| crystal | symmetry | method | formation energy [eV per atom] | measured |
|---|---|---|---|---|
| Au12Bi3Sb (gold bismuth antimonide) | Fmm2, No. 42 | DFT (r2SCAN) | 0.05 | - |
| Ba5Se4Te | I4/m, No. 87 | DFT (r2SCAN) | -2.32 | - |
| MgCd5O6 (magnesium cadmium oxide) | P31m, No. 157 | DFT (r2SCAN) | -1.47 | - |
| Mg2Ga | Pnma | DFT (PBEsol) | -0.14 | Mg2Ga (P-62c): formation enthalpy = -35.1 kJ/mol, or -0.12126 eV/atom (referred to solid Mg and solid Ga) |